| formula | space group | system | functional | result |
|---|---|---|---|---|
| HfN | P63/mmc, no. 194 | - | DFT (r2SCAN) | lattice constant a 3.144 Å; lattice constant c 5.428 Å |
| Al2CdTe4 | P-42m, no. 111 | Ge_Al defect, 1 of 8 replaced | DFT (r2SCAN) | lattice constant a 6.032 Å; lattice constant c 6.368 Å; mean distance from the doped site to its 4 nearest neighbours 2.772 Å; change in volume per atom 0.617 % |
| Co8RhTa3 | P2/m, no. 10 | Ti_Ta defect (next to 10 Co and 2 Rh), 1 of 6 replaced | DFT (r2SCAN) | lattice constant a 5.132 Å; lattice constant b 3.622 Å; lattice constant c 8.104 Å; mean distance from the doped site to its 12 nearest neighbours 2.557 Å; change in volume per atom -0.767 % |
| Hf3S8Ti | P2, no. 3 | Sn_Hf defect (site 2 of 3), 1 of 6 replaced | DFT (r2SCAN) | lattice constant a 5.680 Å; lattice constant b 7.169 Å; lattice constant c 6.289 Å; mean distance from the doped site to its 6 nearest neighbours 2.572 Å; change in volume per atom 0.102 % |
| InGaAlSb3 | P3m1 | Pb substituting for In (site 1 of 2), 1 in 6 | DFT (r2SCAN) | lattice constant a 4.469 Å; lattice constant c 21.86 Å; mean distance from the doped site to its 4 nearest neighbours 2.920 Å; change in volume per atom 1.356 % |
| CaMgNiGe2 | I-4m2 | - | DFT (r2SCAN) | lattice constant a 4.111 Å; lattice constant c 10.94 Å |
| SbSc4Te3 | Cmmm, no. 65 | - | DFT (r2SCAN) | lattice constant a 8.338 Å; lattice constant b 11.78 Å; lattice constant c 4.162 Å |
| Ca2O4SrZn | Cmcm, no. 63 | - | DFT (r2SCAN) | lattice constant a 3.381 Å; lattice constant b 11.42 Å; lattice constant c 11.67 Å |
| Cd5STe4 | C2/m, no. 12 | - | DFT (r2SCAN) | lattice constant a 14.14 Å; lattice constant b 4.203 Å; lattice constant c 10.42 Å; density 6.827 g/cm³; mean distance to the nearest neighbour 2.859 Å; β of the conventional cell 119.8 ° |
| Ag3S3Te | P21/m, no. 11 | - | DFT (PBEsol) | lattice constant a 7.936 Å; lattice constant b 4.725 Å; lattice constant c 8.302 Å |
| InAlI4 | P21/m | - | r2SCAN+rVV10 | lattice constant a 7.077 Å; lattice constant b 11.66 Å; lattice constant c 12.01 Å |
| Rh3Ti2 | - | film, in (001) orientation,, ca. 8 Å thick | DFT (PBEsol) | lattice constant a 3.105 Å; mean distance to the nearest neighbour 2.551 Å; height between the outermost atoms 5.617 Å |
| As5BGa2In2 | I-4m2, no. 119 | C_B defect, 1 of 5 replaced | DFT (r2SCAN) | lattice constant a 3.980 Å; lattice constant c 29.01 Å; mean distance from the doped site to its 4 nearest neighbours 2.253 Å; change in volume per atom 0.273 % |
| AlFe2Ta | P4/mmm, no. 123 | Pb_Al defect, 1 of 8 replaced | DFT (r2SCAN) | lattice constant a 4.142 Å; lattice constant c 3.015 Å; mean distance from the doped site to its 8 nearest neighbours 2.622 Å; change in volume per atom 2.022 % |
| IO6PbSc | P312, no. 149 | - | DFT (r2SCAN) | lattice constant a 5.379 Å; lattice constant c 5.266 Å |
| AlAs3In5Sb3 | Amm2, no. 38 | Sn_As defect (next to 6 In), 1 of 12 replaced | DFT (PBEsol) | lattice constant a 17.36 Å; lattice constant b 5.746 Å; lattice constant c 5.924 Å; mean distance from the doped site to its 6 nearest neighbours 2.982 Å; change in volume per atom 0.719 % |